Calculated properties

chlorinated m-HfO2(-111) with 9.2 Cl/nm², reaction Hf(OCH3)* + Cl* + CH3OH(g) → Hf(OCH3)2* + HCl(g) at a top Hf atom (originally bonded to 4 O and 3 Cl), 1.31 nm² supercell
functional: HSE06-D3(BJ)//r2SCAN+rVV10
remark: not checked against measurements; includes the strain of a crowded layer; may include a rearrangement of the surface
reaction energy for uptake of the ligand: -0.21 eV

fluorinated α-Al2O3(0001) with 15.3 F/nm², reaction Al* + F* + CH3COOH(g) → Al(CH3COO)* + HF(g) at a top Al atom (originally bonded to 3 O and 3 F), 1.37 nm² supercell
functional: r2SCAN+rVV10
remark: not checked against measurements
reaction energy for uptake of the ligand: 0.68 eV